When C on Si's site with added H near the interface of nitrided SiO2 on the polar faces of 4H-SiC (0.7 Å into the 4H-SiC from interface 1, the Si face, (0001), of 4H-SiC against nitrided SiO2) is calculated with HISS (remark: one site in one model; shallow levels aren't counted; the passivant doesn't stay bonded at the defect), the thermodynamically stable charge state with EF at the 4H-SiC valence band maximum is 1 e and the stable charge q for a Fermi energy at the 4H-SiC conduction-band edge is -1 e. When interstitial argon (Ar_i) diffusion in cubic AlRh in Pm-3m (under 1 bar of Ar, as if the solution stayed dilute and no compound formed) is calculated with PBEsol + harmonic transition-state theory on rescaled r²SCAN geometries and vibrations (remark: not checked against measurements; the small cell strains the interstitial, raising its energy; the small cell strains the saddle, raising its energy; a lower path may have been missed), the log10 P (permeability in atoms/m/s, T = 100 °C) is -157.7, the log10 P (permeability in atoms/m/s, T = 400 °C) is -80.6 and the log10 P (permeability in atoms/m/s, T = 800 °C) is -44.8.